Computed values

## adsorbed CH$_{3}$CNH on Rh(111)
rev-vdW-DF2 results
minimum bond length from adsorbed-species carbon to surface rhodium: 2.00 angstrom
minimum bond length from adsorbed-species nitrogen to surface rhodium: 2.04 angstrom
intramolecular C–H bond length of the adsorbed species: 1.10 angstrom
intramolecular C–C bond length of the adsorbed species: 1.50 angstrom
intramolecular C–N bond length of the adsorbed species: 1.36 angstrom
intramolecular N–H bond length of the adsorbed species: 1.03 angstrom